DFT results

According to DFT (r2SCAN), Ga4 La1 Mg2 (No. 71) has a Mg quadrupolar coupling constant CQ (absolute value) of 7.10 MHz and a frequency of the uppermost Mg NQR line of 2.09 MHz.
At the DFT (r2SCAN) level, Ag6 Ga1 Mg2 (No. 136) shows a Ga quadrupolar coupling constant CQ (absolute value) of 13.8 MHz and a frequency of the uppermost Ga NQR line of 6.91 MHz.
According to DFT (r2SCAN), Ba3Mo2O6N2 (R-3m) has an O quadrupolar coupling constant CQ (absolute value) of 2.61 MHz, a frequency of the uppermost O NQR line of 0.783 MHz, a Vzz at the N nucleus of -3.09 ×10²¹ V/m², a N-site field-gradient asymmetry parameter of 0.00, a N quadrupolar coupling constant CQ (absolute value) of 1.53 MHz and a frequency of the uppermost N NQR line of 1.14 MHz.
At the DFT (r2SCAN) level, BaMg2Ag2Ga2 (R-3m) shows a Ga quadrupolar coupling constant CQ (absolute value) of 6.51 MHz and a frequency of the uppermost Ga NQR line of 3.26 MHz.